Calculated properties

rhombohedral ordered BaS₀.₅Se₀.₅ (R3̄m, no. 166), on the lattice of Pb2SSe by DFT (PBEsol) => average nearest-neighbour interatomic distance 2.982 Å, mean Ba-site bond distance (CN = 6) 3.001 Å
monoclinic TiSn₂Se₆ (C2/m, no. 12) by HISS => calculated minimum direct band gap 1.257 eV
K2TlVSe4 (I-42m), at 0.5 GPa by r2SCAN meta-GGA => lowest ω_opt(Γ) (< 0 if imaginary) 42.64 cm-1, ε_∞ (isotropic average) 5.961, direction-averaged n(0) 2.442
orthorhombic TaNb₂Co₂Mo (Cmmm, no. 65) by MACE-MPA-0 (machine-learned potential) => average volume per atom 15.2 Å³/atom
hexagonal AuSe₂ (P6₃/mmc, no. 194) by SCAN+rVV10 => density of states within about 0.2 eV of the Fermi energy 0.550 states/eV per atom
TiMo5RuAg (Pmm2) by PET-MAD-S 1.6 (machine-learned potential) => modulus of rigidity (Hill average) 78.19 GPa, aggregate Young's modulus Y (VRH) 205.9 GPa, Poisson's ratio (Voigt–Reuss–Hill average) 0.317, v_L (polycrystal) 5.425 km s⁻¹, aggregate shear-wave velocity V_S 2.811 km s⁻¹, elastic-constant Debye temperature T_D 376.1 K
NiF3 (Pm-3m), on the lattice of TiF3 by r2SCAN meta-GGA => mean carrier speed at the Fermi energy 1.359 10⁵ m/s, spin polarisation of the electronic states near the Fermi level -71.27 %
Cs3KH3Br (Pmmm) by DFT (PBEsol) (remark: doubtful) => m_h* (harmonic average over directions) 1.670 mₑ
trigonal HfSnSSe₃ (P3m1, no. 156), at 4 GPa by rev-vdW-DF2 => average volume per atom 22.6 Å³/atom
rocksaline MgMoN₂, +0.8% uniaxial strain along [11-20] by HSE06 hybrid DFT => calculated minimum direct band gap 2.320 eV
2H-silver aluminate, +1.12% shear strain between [11-20] and [0001] by PET-OMat-S (machine-learned potential) => ΔE vs. the undeformed cell 0.097 meV/atom, shear stress τ 0.265 GPa
CuAlBi (P63mc) by r2SCAN meta-GGA => density of states within about 0.2 eV of the Fermi energy 0.372 states/eV per atom
Sn3GeSe4 (Cm), at 0.5 GPa by DFT-LDA => calculated VBM–CBM gap 0.53 eV
tetragonal Cu₂ScGaS₄ (I4̄, no. 82) by DFT (PBEsol) (remark: without LO-TO splitting) => top zone-centre optical mode 372 cm-1
cubic MgSn (Pm3̄m, no. 221) by r2SCAN meta-GGA => average volume per atom 23.8 Å³/atom
cubic zinc hexafluorosilicate (ZnSiF₆) (Fm3̄m, no. 225) by SCAN+rVV10 => average volume per atom 12.5 Å³/atom
Zn2SnS4 (I-42m) by PET-OMat-S (machine-learned potential) => modulus of rigidity (Hill average) 22.01 GPa, aggregate Young's modulus Y (VRH) 54.66 GPa, stiffness matrix element C11 50.93 GPa, stiffness matrix element C12 23.17 GPa, stiffness matrix element C13 28.29 GPa, stiffness matrix element C33 57.72 GPa
trigonal lead bromide (PbBr₂) (P3m1, no. 156) by r2SCAN+rVV10 => lowest ω_opt(Γ) (< 0 if imaginary) 15.59 cm-1
rhombohedral ordered In₀.₅Ga₀.₅S (R3m, no. 160), -1% biaxial strain in the (0001) plane by PBE0 => calculated minimum direct band gap 2.854 eV
LaIBr2 (Cmc21), -1% uniaxial strain along [100] by HSE06+D3(BJ) => lowest ω_opt(Γ) (< 0 if imaginary) 50.95 cm-1
NaAgS (P4/nmm) by revTPSS => electron effective mass m* 0.12 mₑ
cubic Ba₂NiSbO₆ (Fm3̄m, no. 225) by TPSS => formation energy per atom -1.94 eV per atom
cubic Hf₄PdPt₃Ge₄ (P4̄3m, no. 215) by DFT (PBEsol) (remark: without LO-TO splitting) => top zone-centre optical mode 212 cm-1
monoclinic Mg₂Sb₂O₇ (C2/m, no. 12) by r2SCAN meta-GGA => lowest ω_opt(Γ) (< 0 if imaginary) 66.45 cm-1, ε_∞ (isotropic average) 3.209, direction-averaged n(0) 1.791